Sb2S2Te (space group R3m, no. 160), atomically thin sheet, 1 monolayer by r2SCAN (remark: doubtful) -> E_vac − E_CBM 3.97 eV
Na2AgP (space group Cmcm, no. 63), substitutional cadmium on the sodium site (CdNa), 1 out of 16 by PBEsol -> substitution energy E_sub 1.12 eV
Sn4Si3Ge (space group P3m1, no. 156) by GFN1-xTB (tight binding) -> longitudinal sound velocity vl (polycrystalline) 4.549 km s⁻¹, polycrystalline transverse sound velocity 2.164 km s⁻¹, elastic Debye temperature θD 240.1 K
Cd7HgSe7Te (space group Cm), neutral Cd vacancy (site 1 of 7), 32-atom cell, from the pure elements by PBEsol -> defect formation enthalpy ΔHf 2.76 eV
W3Mo5 (space group P4mm, no. 99), neutral hydrogen in an interstitial position (H_i), in the tungsten-rich limit, using a cell of 32 atoms by HSE06 (remark: doubtful: it includes the strain energy of another functional's geometry) -> defect formation enthalpy ΔHf 0.58 eV
Ra2Sn (space group Fm-3m, no. 225) by r2SCAN -> lattice parameter a 8.656 Å, theoretical density 5.846 g/cc, average distance from each atom to its closest neighbor 3.748 Å, closest atom–atom distance 3.748 Å
In2Ga2PAs3 (space group Pm), neutral P-on-In antisite (site 2 of 4), 32-atom cell, from the pure elements by r2SCAN (remark: doubtful) -> defect formation enthalpy ΔHf 2.42 eV
CsZnInCl6 (space group P312, no. 149) by HSEsol -> calculated minimum direct band gap 5.090 eV
ZnVO3 (space group P-1) by PBEsol (remark: without LO-TO splitting) -> maximum zone-center phonon frequency (no LO-TO splitting) 852 1/cm
CuCdGaS3 (space group Cm), (010) surface, 3.8 Å film by HSE06 -> E_vac − E_CBM 3.24 eV
MgMoN2 (space group P63/mmc), Na substituting for Mo, 1 in 8 by r2SCAN+D3(BJ) (remark: doubtful: the moment doesn't fit the electron count, so bands are partly filled on this k-mesh) -> calculated electronic gap between occupied and empty levels 0.000 eV
NbIrCo(11-20) (space group P6_3/mmc, no. 194), t_film = 8.4 Å by r2SCAN+rVV10 (remark: doubtful: it includes the strain energy of another functional's geometry) -> surface energy σ 2.86 J m⁻²
ZrNb2C3(010) (space group Immm, no. 71), t_film = 6.8 Å by HSE06 -> calculated band gap Eg 0.00 eV
InGa5P6 (space group P2, no. 3) by LAK -> calculated maximum bandgap in the neighbourhood of the Fermi energy 2.230 eV, calculated electronic gap between occupied and empty levels 2.230 eV
Ca5Ir3S6O6 (space group P-62m) by PBEsol -> average volume per atom 16.9 A^3/atom
AuTeH (space group P-1, no. 2) by optB88-vdW -> D(E) averaged from about 0.4 eV below to about 0.4 eV above EF 0.115 states/eV per atom
MgLa7 (space group Fm-3m, no. 225) by rMS-RPBEl -> D(E) averaged from about 0.4 eV below to about 0.4 eV above EF 1.303 states/eV per atom
Sc2Al3Ge2 (space group C2/m), (100) surface, 9.6 Å film by r2SCAN -> electron work function 3.98 eV
CaAg4P2 (space group Cmmm, no. 65), neutral silver-site vacancy (VAg) (12-fold site), cell size N_atoms = 35 by HSE06 -> D(E) averaged from about 0.4 eV below to about 0.4 eV above EF 0.193 states/eV per atom
karrooite (MgTi2O5) (space group Cmcm, no. 63), substitutional lead on the titanium site (PbTi), 1 out of 12 by HSE06 -> lattice parameter a 3.741 Å, cell parameter along the b axis 9.790 Å, unit-cell edge length c 10.07 Å, avg. dopant–NN distance (6 neighbors) 2.133 Å, volume change per atom 2.220 %
HfZrB4 (space group P6/mmm, no. 191), substitutional sodium on the zirconium site (NaZr), 1 out of 4 by r2SCAN+D3(BJ)-ATM -> D(E) averaged from about 0.4 eV below to about 0.4 eV above EF 0.133 states/eV per atom
ZrVMoGa4 (space group I-4m2, no. 119) by PBEsol -> longitudinal sound velocity vl (polycrystalline) 5.902 km s⁻¹, polycrystalline transverse sound velocity 3.374 km s⁻¹, elastic Debye temperature θD 448.6 K
WRh5 (space group P-62m, no. 189), neutral rhodium-on-tungsten antisite (RhW), in the rhodium-rich limit, using a cell of 36 atoms by SCAN (remark: doubtful: it includes the strain energy of another functional's geometry) -> defect formation enthalpy ΔHf 0.14 eV
NiSnSb (space group R-3m, no. 166), substitutional bismuth on the antimony site (BiSb), 1 out of 8 by r2SCAN -> D(E) averaged from about 0.4 eV below to about 0.4 eV above EF 0.473 states/eV per atom
Hf2ZrC3(100) (space group I4/mmm, no. 139), t_film = 9.8 Å by PBEsol -> electron work function 3.49 eV
BaCo2O3 (space group P2/m, no. 10) by HISS -> largest atomic spin magnetic moment 0.928 μ_B
YLu3S3O4 (space group Amm2, no. 38) by HSE06 -> calculated band gap Eg 2.99 eV
Ti2MoCu(110) (space group Fm-3m, no. 225), t_film = 8.7 Å by rev-vdW-DF2 -> calculated band gap Eg 0.00 eV
Ti2Hf3C3N2 (space group R3m, no. 160), neutral hydrogen in an interstitial position (H_i), 40-atom supercell, referenced to the pure elements by SevenNet-0 (machine-learned potential) -> defect formation enthalpy ΔHf 1.55 eV
Hf2SeSTe2 (space group C2/m) by r2SCAN+D3(BJ) -> ΔEf -1.34 eV atom⁻¹
Ag, (311) slab, thickness ~10 Å, Pt replacing the outermost Ag atoms by r2SCAN -> calculated band gap Eg 0.00 eV
HfTaNi6 (space group P-6m2, no. 187), substitutional palladium on the nickel site (PdNi) (site 1 of 2), 1 out of 18 by HSE06 -> D(E) averaged from about 0.4 eV below to about 0.4 eV above EF 0.279 states/eV per atom